Simulation summary

With r2SCAN meta-GGA, we obtain for SrPtSn2Si (I4mm) an ε_2 at 3 eV excluding the intraband (Drude) term of 17 and an ε_2 at 5 eV excluding the intraband (Drude) term of 6.0.
With r2SCAN meta-GGA, we obtain for HfZrMoRh (P4mm, #99) an ε_2 at 0.5 eV excluding the intraband (Drude) term of 86, an ε_2 at 0.75 eV excluding the intraband (Drude) term of 60, an ε_2 at 1 eV excluding the intraband (Drude) term of 48, an ε_2 at 1.25 eV excluding the intraband (Drude) term of 34, an ε_2 at 1.5 eV excluding the intraband (Drude) term of 29 and an ε_2 at 2 eV excluding the intraband (Drude) term of 21.
Calculations on YNi2IrB (P4/mmm, #123) with r2SCAN meta-GGA yield an ε_2 at 0.5 eV excluding the intraband (Drude) term of 40, an ε_2 at 0.75 eV excluding the intraband (Drude) term of 30, an ε_2 at 1 eV excluding the intraband (Drude) term of 17, an ε_2 at 1.25 eV excluding the intraband (Drude) term of 20, an ε_2 at 1.5 eV excluding the intraband (Drude) term of 20 and an ε_2 at 2 eV excluding the intraband (Drude) term of 22.
With r2SCAN meta-GGA, we obtain for CaAg3Rh4O12 (Im-3, #204) an ε_2 at 0.5 eV excluding the intraband (Drude) term of 12, an ε_2 at 0.75 eV excluding the intraband (Drude) term of 18, an ε_2 at 1 eV excluding the intraband (Drude) term of 11, an ε_2 at 1.25 eV excluding the intraband (Drude) term of 7.9, an ε_2 at 1.5 eV excluding the intraband (Drude) term of 9.6 and an ε_2 at 2 eV excluding the intraband (Drude) term of 11.
With r2SCAN meta-GGA, we obtain for Mg5RhAg (P4/mmm, #123) an ε_2 at 0.5 eV excluding the intraband (Drude) term of 69, an ε_2 at 0.75 eV excluding the intraband (Drude) term of 55, an ε_2 at 1 eV excluding the intraband (Drude) term of 34, an ε_2 at 1.25 eV excluding the intraband (Drude) term of 23, an ε_2 at 1.5 eV excluding the intraband (Drude) term of 16 and an ε_2 at 2 eV excluding the intraband (Drude) term of 10.
With r2SCAN meta-GGA, we obtain for TiVMo2 (P4/mmm, #123) an ε_2 at 3 eV excluding the intraband (Drude) term of 22 and an ε_2 at 5 eV excluding the intraband (Drude) term of 14.
With r2SCAN meta-GGA, we obtain for Sc4Sn2CN (P-3m1, #164) an ε_2 at 3 eV excluding the intraband (Drude) term of 10 and an ε_2 at 5 eV excluding the intraband (Drude) term of 8.6.
With r2SCAN meta-GGA, we obtain for Ca2Sc4Bi3O2 (I4/mmm, #139) an ε_2 at 3 eV excluding the intraband (Drude) term of 10 and an ε_2 at 5 eV excluding the intraband (Drude) term of 8.6.